Simulation summary

| formula | symmetry | system | theory | remark | result |
|---|---|---|---|---|---|
| ZnInGaO4 | R3m | Al on Ga's site | r²SCAN | this charge state isn't settled | Al–O nearest-neighbour bond length for charge +1 1.82 Å; Al off-site displacement, q = +1 0.07 Å |
| ordered Hf0.5Zr0.5O2 | P21 | interstitial Al atom, chemically ordered alloy | HSE06 | - | Al–O nearest-neighbour bond length for charge +3 1.80 Å; Al–O nearest-neighbour bond length for charge +2 1.83 Å; Al–O nearest-neighbour bond length for charge +1 1.80 Å; Al–O nearest-neighbour bond length for charge 0 1.81 Å; Al–O nearest-neighbour bond length for charge -1 1.83 Å |